Simulation summary

* SnSi5 in P2/m, In substituting for Sn, 1 in 4: DFT (PBE) cell parameter a 5.697 Å, unit cell dimension b 3.944 Å, cell parameter along the c axis 12.03 Å, average distance from the dopant site to its 4 nearest neighbors 2.616 Å, relative change in mean atomic volume -0.275 %
* cubic Li₄Zn₄As₃P in P4̄3m, copper replacing zinc, 1 out of 8: DFT (r2SCAN) cell parameter a 5.830 Å, average distance from the dopant site to its 4 nearest neighbors 2.496 Å, relative change in mean atomic volume -1.347 %
* monoclinic VSnSe₄ in P2/m: PBE+D3(BJ) cell parameter a 5.684 Å, unit cell dimension b 3.559 Å, cell parameter along the c axis 6.646 Å, density ρ 6.000 g cm⁻³, average nearest-neighbour interatomic distance 2.539 Å, conventional-cell β 91.74 °
* monoclinic GeSi₂O₆ in C2, silver replacing silicon, 1 out of 8: DFT (PBE) (remark: doubtful) cell parameter a 8.917 Å, relative change in mean atomic volume 2.399 %